Simulation summary

We ran r²SCAN on an O atom (bonded to 3 Ga; 2.57 Å from the defect) at an O vacancy holding one H (charge -1; as H on metal; the missing O was bonded to 3 Ga; nearest metals Ga at 2.0 Å, Ga at 2.2 Å, Ga at 2.2 Å, Ga at 3.4 Å and In at 3.5 Å) in In-Ga-O in the amorphous phase (In:Ga at. ratio 1:5) (remark: not checked against measurements; a learned potential made the glass; it may ionize in a larger cell; metals trap two of the electrons, and in HSE06 such forms are almost never as stable as charge +1; without the cell's charged background, about 0.2 eV higher per unit of positive charge; with the core hole its sign may differ) and found that its initial-state contribution to the O 1s binding energy shift from the average over O atoms in the defect-free film is 0.31 eV and its initial-state contribution to the O 1s binding energy shift, referenced to the same atom with no defect present is 0.43 eV.
When Si-site Cr impurity at the basal 90° Shockley partial dislocation with C core in carborundum (P6_3mc) (4H polytype, Burgers vector 1/3⟨1-100⟩, line along ⟨11-20⟩, glide plane (0001), core structure: glide set, with the single-period reconstruction, one defect per 12.3 Å of line) is calculated with r²SCAN (remark: this method missed its lab check in Si), the dislocation binding energy for a Fermi level 0.51 eV above the valence band maximum, positive if attractive is 0.99 eV and the dislocation binding energy for a Fermi level 2.07 eV above the valence band maximum, positive if attractive is 0.99 eV.
We ran r²SCAN ΔSCF on r²SCAN+rVV10 geometries on a surface O atom (bonded to N and 2 Hf; 0.2 Å below the adsorbate-free surface's top heavy atom) beside reacted XeF2 (split into Xe (with no bond to the surface) and 2 × F (on Hf)) on aminated m-HfO2(001) with 3.8 bridging NH2/nm² and 3.8 bridging OH/nm² (coverage 0.95 per nm²) (remark: its lab check passed, but had no case like this; the surface is metastable, as it has a lower form; other products may be lower) and found that its binding energy Eb of the oxygen 1s level with respect to the vacuum level of the surface without adsorbates (calibrated to one measured line) is 537.50 eV, its XPS chemical shift of O 1s from the substrate component is 2.79 eV, its O 1s XPS shift due to initial-state effects, measured from the substrate's own peak is 2.05 eV and its final-state component of the O 1s CLS (referenced to the substrate line) is 0.74 eV.
We ran HSE06 ΔSCF on r²SCAN+rVV10 geometries on a Mg atom (bonded to 2 C, and to 3 O of the surface) of intact adsorbed Mg(EtCp)2 on surface-hydroxylated (0001) α-Al2O3 (areal density of bridging OH = 15.3 nm⁻²) (coverage 0.73 per nm²) (remark: not checked against measurements; partly dissociated, with a bond stretched by over 18%) and found that its core-level Mg 2p3/2 binding-energy shift (relative to Mg bonded to 10 C in gaseous Mg(EtCp)2) is -2.47 eV.
When amorphous solid Ru48W12N40 (melt-quenched, atoms at rest) is calculated with r²SCAN + Kubo-Greenwood on PBEsol geometries (remark: this method missed its lab check on glasses; a learned potential made the glass), the residual resistivity ρ0 is 205 μΩ cm.
We ran r²SCAN ΔSCF on r²SCAN+rVV10 geometries on a Ti atom (in I2Ti; bonded to 2 I, and to 3 Si and 3 Ni of the surface) of reacted TiI4 (split into I2Ti (on Ni and Si), I (on Si) and I (on Ni)) on NiSi(010) (clean surface, Pnma indexing, b = shortest axis) (coverage 0.89 per nm²) (remark: its lab check passed, but had no case like this; the thin slab distorts; the surface is metastable, as it has a lower form; its calibration, in a metal, may not carry over; other products may be lower; less sure for a transition metal in a compound) and found that its EB(Ti 2p3/2) (EF = 0, calibrated to one experimental line) is 454.19 eV.
When interstitial Mn in TiSi (Pnma) is calculated with optB86b-vdW on r²SCAN geometries (remark: not checked against measurements), the E_sol(Mn) vs. bulk Mn is 2.66 eV.
When a Cl atom (in Cl2HSi; bonded to Si, and to Cu of the surface) of reacted SiHCl3 (split into Cl2HSi (on Cu and O) and Cl (on Cu)) on clean Cu2O(111) (coverage 0.81 per nm²) is calculated with r²SCAN ΔSCF on r²SCAN+rVV10 geometries (remark: not checked against measurements; another termination may be more stable; the surface is metastable, as it has a lower form; includes a rearrangement of the slab; other products may be lower), the Cl 2p3/2 BE shift (reference: Cl attached to Si in SiHCl3 vapor) is -0.91 eV, the ΔBE_initial(Cl 2p3/2) vs. Cl bonded to Si in SiHCl3(g) is 1.15 eV and the screening contribution to the Cl 2p3/2 binding energy shift with respect to Cl bound to Si in gaseous SiHCl3 is -2.06 eV.
We ran G0W0@ωB97X-D3(BJ)//ωB97X-D3(BJ) on gaseous SF5Cl (name: chloropentafluorosulfur) and found that its ionization energy of occupied level 1, counted from the highest, degenerate levels grouped is 13.0 eV, its ionization energy of occupied level 2, counted from the highest, degenerate levels grouped is 14.9 eV, its ionization energy of occupied level 3, counted from the highest, degenerate levels grouped is 15.6 eV, its ionization energy of occupied level 4, counted from the highest, degenerate levels grouped is 16.2 eV, its ionization energy of occupied level 5, counted from the highest, degenerate levels grouped is 16.8 eV and its ionization energy of occupied level 6, counted from the highest, degenerate levels grouped is 17.4 eV.
When the reaction Si-O + NH3 → Si-NH2 + H-O of one molecule with one Si-O bond in amorphous-phase Y2Si2O7 (at one 1.61 Å bond picked for a low transition state, with the attacked Si bonded to 4 O, and the leaving O to 1 Si and 2 Y at angles of 120° and 130° to the bond) is calculated with PBE0-D3(BJ) on r²SCAN+rVV10 geometries (remark: a learned potential made the glass), the theoretical Γ-point band gap of the cell before the molecule is introduced is 6.71 eV and the theoretical zone-center band gap of the supercell with the intact molecule next to the reaction site is 6.74 eV.
When an O atom (bonded to 2 In and 2 Zn; 2.29 Å from the defect) at interstitial H (charge +1; as a hydroxyl; nearest metals Zn at 2.4 Å, Zn at 2.4 Å, Zn at 2.5 Å, Zn at 2.6 Å and In at 2.8 Å) in In-Zn-O in the amorphous phase (In:Zn at. ratio 1:2) is calculated with r²SCAN (remark: not checked against measurements; a learned potential made the glass; without the cell's charged background, about 0.2 eV higher per unit of positive charge; with the core hole its sign may differ), the initial-state contribution to the O 1s binding energy shift from the average over O atoms in the defect-free film is 0.24 eV and the initial-state contribution to the O 1s binding energy shift, referenced to the same atom with no defect present is 0.07 eV.
When Ga substituting for N (Ga_N) in tantalum mononitride (P-62m) is calculated with r²SCAN (remark: not checked against measurements; may not be converged with the cell's size), the heat of solution of gallium (references: bulk Ga, N2) is 7.92 eV.